We ran r²SCAN+rVV10 on K2CeHo2S6 (space group C2/m, no. 12) (remark: 4f levels left out) and found that its calculated VBM–CBM gap is 1.47 eV. We ran HSE06 on Cu6AlO8Cl (space group R-3m) and found that its calculated bandgap E_g for a single spin orientation is 2.99 eV. We ran r2SCAN on TlZnGaO4 (space group R3m, no. 160) and found that its bandgap (r2SCAN, SOC not included) is 0.86 eV. We ran r²SCAN+rVV10 on C12H26N2O10 (space group P-1, no. 2) and found that its stiffness coefficient c11 is 37.4 GPa, its stiffness coefficient c12 is 17.3 GPa, its stiffness coefficient c13 is 21.1 GPa, its stiffness coefficient c22 is 27.0 GPa, its stiffness coefficient c23 is 17.8 GPa and its stiffness coefficient c33 is 65.9 GPa. When UOs4B4 (space group I4_1/acd, no. 142) is calculated with r2SCAN, the largest local spin moment inside an integration sphere is 1.68 μ_B, the average spin splitting in the highest 1 eV of occupied states is 0.037 eV, the average spin splitting in the lowest 1 eV of unoccupied states is 0.030 eV, the maximal spin polarization P of the charge current is 9 % and the energy of the lowest competing magnetic order relative to the lowest altermagnetic order is 4.9 meV per magnetic atom. We ran r2SCAN on ScPt2Si (space group Cmcm, no. 63) and found that its formation energy from the elements is -1.21 eV atom⁻¹. When BiSbTe2S (space group R3m) is calculated with r²SCAN+rVV10 shifted to the HSE06 gap, the RI at 589 nm (polarization ⊥ c) is 6.45 and the refractive index along the c axis at 589 nm is 5.40. When Ta4Mo (space group I4/mmm, no. 139) is calculated with r2SCAN, the plasma frequency is 7.52 eV, the RMS Fermi velocity is 5.93 ×10⁵ m/s, the ρλ is 5.55 ×10⁻¹⁶ Ω m², the ħω_p,min is 6.51 eV, the max. plasma freq. is 7.98 eV and the ρλ product along the best axis is 4.90 ×10⁻¹⁶ Ω m².